Computed values

- GaAl6N7 [R3m], at 20 GPa: DFT (PBEsol) volumetric change -8.104 %
- LaInN₂ (lanthanum indium nitride) [P4/mmm], under 3 GPa pressure: DFT (r2SCAN) volumetric change -2.119 %
- beta-silicon nitride, under 15 GPa pressure: DFT (r2SCAN) volumetric change -5.190 %
- Ta2O5 [Pmmn], at 6 GPa: DFT (PBE) volumetric change -2.746 %